Simulation summary

Compound  Space group  Theory  Result
Mn₂NiN  P6₃/mmc, No. 194  r2SCAN  unscreened Drude plasma frequency ħω_p 3.21 eV; first (lowest) plasmon energy 10.62 eV; negative of the ratio of the real to the imaginary part of the permittivity at 633 nm 0.11; total solar absorptance of an opaque surface 42 %; T_vis of a 10 nm film 25 %; absorptive part ε2 of the interband dielectric function averaged from 800 to 2500 nm 41
Ce₂PuO₄Te  P4/mmm, No. 123  r²SCAN+U  unscreened Drude plasma frequency ħω_p 0.39 eV; first (lowest) plasmon energy 0.57 eV; photon-energy span of the clear window above the plasmon 1.54 eV; total solar absorptance of an opaque surface 78 %; T_vis of a 10 nm film 72 %; absorptive part ε2 of the interband dielectric function averaged from 800 to 2500 nm 0.35
ScIr₄Ge₂  P4₂/mnm, No. 136  r2SCAN  unscreened Drude plasma frequency ħω_p 3.44 eV; smallest principal value of unscreened ħω_p 3.01 eV; first (lowest) plasmon energy 16.52 eV; total solar absorptance of an opaque surface 44 %; T_vis of a 10 nm film 17 %; spectral width of the hyperbolic regime 0.00 eV
MgRuPtSn  Pmmm, No. 47  r2SCAN  unscreened Drude plasma frequency ħω_p 4.22 eV; smallest principal value of unscreened ħω_p 3.81 eV; first (lowest) plasmon energy 16.56 eV; total solar absorptance of an opaque surface 47 %; T_vis of a 10 nm film 23 %; spectral width of the hyperbolic regime 0.00 eV
Au₅Zn₄  Immm, No. 71  r2SCAN  unscreened Drude plasma frequency ħω_p 7.96 eV; smallest principal value of unscreened ħω_p 7.51 eV; negative of the ratio of the real to the imaginary part of the permittivity at 633 nm 1.9; total solar absorptance of an opaque surface 19 %; T_vis of a 10 nm film 35 %; spectral width of the hyperbolic regime 0.00 eV
Y3Mg3Rh2Au  P-62m  r2SCAN  unscreened Drude plasma frequency ħω_p 3.34 eV; smallest principal value of unscreened ħω_p 2.75 eV; first (lowest) plasmon energy 11.69 eV; negative of the ratio of the real to the imaginary part of the permittivity at 633 nm 0.08; total solar absorptance of an opaque surface 36 %; T_vis of a 10 nm film 23 %
VAl  Cmmm, No. 65  r2SCAN  unscreened Drude plasma frequency ħω_p 3.22 eV; smallest principal value of unscreened ħω_p 2.49 eV; first (lowest) plasmon energy 18.18 eV; total solar absorptance of an opaque surface 46 %; T_vis of a 10 nm film 18 %; spectral width of the hyperbolic regime 0.00 eV
Sr3Ni4Si4  Immm  r2SCAN  unscreened Drude plasma frequency ħω_p 3.45 eV; smallest principal value of unscreened ħω_p 2.14 eV; first (lowest) plasmon energy 13.80 eV; negative of the ratio of the real to the imaginary part of the permittivity at 633 nm 0.34; total solar absorptance of an opaque surface 42 %; T_vis of a 10 nm film 40 %
Y₅NbN₆  C2/m, No. 12  r2SCAN  unscreened Drude plasma frequency ħω_p 4.36 eV; smallest principal value of unscreened ħω_p 4.26 eV; first (lowest) plasmon energy 13.51 eV; total solar absorptance of an opaque surface 56 %; T_vis of a 10 nm film 80 %; spectral width of the hyperbolic regime 0.00 eV
Zr₂AsSe₆  C2/m, No. 12  r²SCAN+rVV10  unscreened Drude plasma frequency ħω_p 1.90 eV; smallest principal value of unscreened ħω_p 1.21 eV; first (lowest) plasmon energy 18.88 eV; total solar absorptance of an opaque surface 65 %; T_vis of a 10 nm film 47 %; spectral width of the hyperbolic regime 0.00 eV
TaW4Ir5  P4/mmm  r2SCAN  unscreened Drude plasma frequency ħω_p 7.09 eV; smallest principal value of unscreened ħω_p 5.98 eV; first (lowest) plasmon energy 14.63 eV; total solar absorptance of an opaque surface 39 %; T_vis of a 10 nm film 14 %; spectral width of the hyperbolic regime 0.00 eV
HfMnRh₂  P4/mmm, No. 123  r2SCAN  unscreened Drude plasma frequency ħω_p 3.93 eV; smallest principal value of unscreened ħω_p 3.35 eV; first (lowest) plasmon energy 13.48 eV; total solar absorptance of an opaque surface 47 %; T_vis of a 10 nm film 18 %; spectral width of the hyperbolic regime 0.00 eV